Calculated properties

We ran rev-vdW-DF2 on cubic HfGa₇ (Fm3̄m, no. 225) and found that its D(E) averaged from about 0.2 eV below to about 0.2 eV above E_F is 0.486 states/eV per atom.